First-principles data

- YAl3N4 in Cm, Cr on Al's site, an ordered alloy, on the 2a site with 4 N neighbours at a mean 1.95 Å: hybrid DFT (HSE06) distance between Cr and its nearest neighbor N in the -1 charge state 2.00 Å, off-centre displacement of the Cr atom at charge -1 0.11 Å